1. Ir(100) with adsorbed CHCHCCHCH: rev-vdW-DF2 minimum adsorbate–surface C–Ir distance 2.04 Å, C–H bond length in the adsorbate 1.10 Å, max. C-C bond length (adsorbate) 1.45 Å